First-principles data

| Formula | Case | Method | Remark | Result |
|---|---|---|---|---|
| gas-phase oxidative addition IrCp(CO) + CH4 → IrH(CH3)Cp(CO) | - | PW6B95-D3(BJ) on a saddle from the learned potential OrbMol-v2 | not checked against measurements; DFT didn't confirm this saddle; strong spin-orbit coupling is left out | electronic energy of the transition state for step 2 of 2 on the singlet pathway relative to the separated reactants -60.3 kJ/mol |
| abstraction AlH(CH3)2(g) + Cl(g) → Al(CH3)2(g) + HCl(g) | - | PW6B95-D3(BJ) on a saddle from the learned potential OrbMol-v2 | not checked against measurements; DFT didn't confirm this saddle | TS electronic energy relative to isolated reactants (doublet surface) -97.3 kJ/mol |
| bimolecular gas-phase exchange Rh(CH2CHCH2)3 + AlH3 → RhH(CH2CHCH2)2 + AlH2(CH2CHCH2) | - | r2SCAN-D4 on a saddle from the learned potential OrbMol-v2 | not checked against measurements; DFT didn't confirm this saddle | electronic energy of the transition state for step 2 of 2 on the singlet pathway relative to the separated reactants -47.6 kJ/mol |
| gas-phase oxygen transfer Ru(C2H5)Cp(CO) + N2O → RuO(C2H5)Cp(CO) + N2 | - | PBE0-D3(BJ) on a saddle from the learned potential OrbMol-v2 | not checked against measurements; DFT didn't confirm this saddle | transition-state electronic energy relative to the separated reactants (triplet path, step 2 of 2) 114.0 kJ/mol |
| silyl-transfer reaction MoCl5 + Si2H6 → Mo(SiH3)Cl4 + SiH3Cl in the gas phase | - | ωB97M-V on a saddle from the learned potential OrbMol-v2 | not checked against measurements; DFT didn't confirm this saddle | TS electronic energy relative to isolated reactants (doublet surface) 57.6 kJ/mol |
| gas-phase oxidative addition Rh(MeCp) + H2 → RhH2(MeCp) | - | PBE0-D3(BJ) on a saddle from the learned potential OrbMol-v2 | not checked against measurements; DFT didn't confirm this saddle | transition-state electronic energy relative to the separated reactants (triplet path, step 1 of 2) -2.3 kJ/mol; transition-state electronic energy relative to the separated reactants (triplet path, step 2 of 2) -62.6 kJ/mol |
| protolytic elimination of H2 from IrH(CO)4 + HCl to form IrCl(CO)4 in the gas phase | - | PBE0-D3(BJ) on a saddle from the learned potential OrbMol-v2 | not checked against measurements; DFT didn't confirm this saddle | relative electronic energy ΔE of the singlet TS (separated reactants as zero) 157.1 kJ/mol |
| bimolecular gas-phase exchange MoOF4 + BH3 → MoH(O)F3 + BH2F | - | PBE0-D3(BJ) on a saddle from the learned potential OrbMol-v2 | not checked against measurements; DFT didn't confirm this saddle | electronic energy of the transition state for step 2 of 2 on the singlet pathway relative to the separated reactants -53.4 kJ/mol |
| bimolecular gas-phase exchange RhCl(CO)2 + Si2H6 → RhH(CO)2 + SiH3SiH2Cl | - | PW6B95-D3(BJ) on a saddle from the learned potential OrbMol-v2 | not checked against measurements; DFT didn't confirm this saddle | electronic energy of the transition state for step 1 of 2 on the singlet pathway relative to the separated reactants -76.4 kJ/mol |
| silyl-transfer reaction MoCl4 + Si2H6 → Mo(SiH3)Cl3 + SiH3Cl in the gas phase | - | PBE0-D3(BJ) on a saddle from the learned potential OrbMol-v2 | not checked against measurements; DFT didn't confirm this saddle | transition-state electronic energy relative to the separated reactants (triplet path) 88.4 kJ/mol |
| the gas-phase insertion HfF4 + SiCl2 → Hf(SiCl2F)F3 | - | PBE0-D3(BJ) on a saddle from the learned potential OrbMol-v2 | not checked against measurements; DFT didn't confirm this saddle | electronic energy of the transition state for step 2 of 2 on the singlet pathway relative to the separated reactants -54.0 kJ/mol |
| bimolecular gas-phase exchange Rh(CH2CHCH2)3 + Al(C2H5)3 → Rh(CH2CHCH2)2(C2H5) + Al(CH2CHCH2)(C2H5)2 | - | r2SCAN-D4 on a saddle from the learned potential OrbMol-v2 | not checked against measurements; DFT didn't confirm this saddle | electronic energy of the transition state for step 2 of 2 on the singlet pathway relative to the separated reactants 33.2 kJ/mol |
| the gas-phase oxidative addition CoCp(CO) + N2H4 → Co(NH2)2Cp(CO) | - | ωB97M-V on a saddle from the learned potential OrbMol-v2 | not checked against measurements; DFT didn't confirm this saddle | relative electronic energy ΔE of the singlet TS (separated reactants as zero) 137.2 kJ/mol |
| insertion reaction Zn(CH3)2 + SiCl2 → Zn(SiCl2CH3)(CH3) in the gas phase | - | r2SCAN-D4 on a saddle from the learned potential OrbMol-v2 | not checked against measurements; DFT didn't confirm this saddle | relative electronic energy ΔE of the singlet TS (separated reactants as zero) -37.0 kJ/mol |
| the gas-phase abstraction SiH2Cl2 + OH → SiHCl2 + H2O | - | PW6B95-D3(BJ) on a saddle from the learned potential OrbMol-v2 | not checked against measurements; DFT didn't confirm this saddle | TS electronic energy relative to isolated reactants (doublet surface) -8.8 kJ/mol |
| the gas-phase reaction Si(OCH3)3(CH2CH2CH3) + SiH(NH2)3 → SiH(OCH3)2(CH2CH2CH3) + Si(NH2)3(OCH3) | second reactant: a molecular model of a hydride on nitride; surface modeled: silicon nitride | PBE0-D3(BJ) on a saddle from the learned potential OrbMol-v2 | not checked against measurements; DFT didn't confirm this saddle | relative electronic energy ΔE of the singlet TS (separated reactants as zero) 62.2 kJ/mol |
| the gas-phase addition CrO2Cl2 + HCl → CrO(OH)Cl3 | - | ωB97M-V on a saddle from the learned potential OrbMol-v2 | not checked against measurements; DFT didn't confirm this saddle | relative electronic energy ΔE of the singlet TS (separated reactants as zero) 127.0 kJ/mol |
| the gas-phase oxidative addition Ru(Me-amd)2(CO) + H2 → RuH2(Me-amd)2(CO) | Me-amd: N,N'-dimethylacetamidinate | ωB97M-V on a saddle from the learned potential OrbMol-v2 | not checked against measurements; DFT didn't confirm this saddle | electronic energy of the transition state for step 2 of 2 on the singlet pathway relative to the separated reactants 64.6 kJ/mol |
| gas-phase addition of BH3 to RuO4 to form RuH(O)3(BH2O) | - | PW6B95-D3(BJ) on a saddle from the learned potential OrbMol-v2 | not checked against measurements; DFT didn't confirm this saddle | electronic energy of the transition state for step 1 of 2 on the singlet pathway relative to the separated reactants -41.6 kJ/mol |
| MoCl4 + H2 → MoH2Cl4 (gas phase, oxidative addition) | - | PW6B95-D3(BJ) on a saddle from the learned potential OrbMol-v2 | not checked against measurements; DFT didn't confirm this saddle | transition-state electronic energy relative to the separated reactants (triplet path) 259.2 kJ/mol |
| insertion reaction WO2Cl2 + SiF2 → WO2(SiClF2)Cl in the gas phase | - | PBE0-D3(BJ) on a saddle from the learned potential OrbMol-v2 | not checked against measurements; DFT didn't confirm this saddle | relative electronic energy ΔE of the singlet TS (separated reactants as zero) -18.6 kJ/mol |
| gas-phase abstraction reaction of SiHCl3 with OH to give SiCl3 and H2O | - | ωB97M-V on a saddle from the learned potential OrbMol-v2 | not checked against measurements; DFT didn't confirm this saddle | TS electronic energy relative to isolated reactants (doublet surface) -1.1 kJ/mol |
| gas-phase ligand exchange WH2Cp2 + AlCl3 → WH2CpCl + AlCpCl2 | - | PBE0-D3(BJ) on a saddle from the learned potential OrbMol-v2 | not checked against measurements; DFT didn't confirm this saddle | electronic energy of the transition state for step 2 of 2 on the singlet pathway relative to the separated reactants 108.4 kJ/mol |
| the gas-phase oxidative addition MoBr4 + NH3 → MoH(NH2)Br4 | - | ωB97M-V on a saddle from the learned potential OrbMol-v2 | not checked against measurements; DFT didn't confirm this saddle | transition-state electronic energy relative to the separated reactants (triplet path) 219.5 kJ/mol |
| insertion reaction CrO2Cl2 + SiH2 → CrO2(SiH2Cl)Cl in the gas phase | - | PBE0-D3(BJ) on a saddle from the learned potential OrbMol-v2 | not checked against measurements; DFT didn't confirm this saddle | electronic energy of the transition state for step 1 of 2 on the singlet pathway relative to the separated reactants -102.0 kJ/mol; electronic energy of the transition state for step 2 of 2 on the singlet pathway relative to the separated reactants -236.4 kJ/mol |
| the gas-phase addition RuO4 + NH3 → RuO3(NH2)(OH) | - | ωB97M-V on a saddle from the learned potential OrbMol-v2 | not checked against measurements; DFT didn't confirm this saddle | relative electronic energy ΔE of the singlet TS (separated reactants as zero) 145.2 kJ/mol |
| bimolecular gas-phase exchange IrF6 + SiH2Cl2 → IrClF5 + SiH2ClF | - | r2SCAN-D4 on a saddle from the learned potential OrbMol-v2 | not checked against measurements; DFT didn't confirm this saddle; strong spin-orbit coupling is left out | transition-state electronic energy relative to the separated reactants (quartet path, step 1 of 2) 105.7 kJ/mol |
| the gas-phase oxidative addition IrCl3 + H2 → IrH2Cl3 | - | ωB97M-V on a saddle from the learned potential OrbMol-v2 | not checked against measurements; DFT didn't confirm this saddle; strong spin-orbit coupling is left out | electronic energy of the transition state for step 1 of 2 on the singlet pathway relative to the separated reactants 9.5 kJ/mol |
| the gas-phase oxidative addition Ru(C6H6) + SiH4 → RuH(C6H6)(SiH3) | - | PBE0-D3(BJ) on a saddle from the learned potential OrbMol-v2 | not checked against measurements; DFT didn't confirm this saddle | relative electronic energy ΔE of the singlet TS (separated reactants as zero) 28.8 kJ/mol |
| the gas-phase ligand exchange RuOF4 + Si2H6 → RuH(O)F3 + SiH3SiH2F | - | r2SCAN-D4 on a saddle from the learned potential OrbMol-v2 | not checked against measurements; DFT didn't confirm this saddle | relative electronic energy ΔE of the singlet TS (separated reactants as zero) 7.1 kJ/mol |
| bimolecular gas-phase exchange SiH3N(CH3)2 + BH3 → SiH4 + BH2N(CH3)2 | - | PBE0-D3(BJ) on a saddle from the learned potential OrbMol-v2 | not checked against measurements; DFT didn't confirm this saddle | relative electronic energy ΔE of the singlet TS (separated reactants as zero) -85.8 kJ/mol |
| vapor-phase reaction of Co(acac)2 with AlH3 to form CoH(acac) and AlH2(acac) | acac: acetylacetonate | r2SCAN-D4 on a saddle from the learned potential OrbMol-v2 | not checked against measurements; DFT didn't confirm this saddle | transition-state electronic energy relative to the separated reactants (quartet path, step 1 of 2) -94.9 kJ/mol |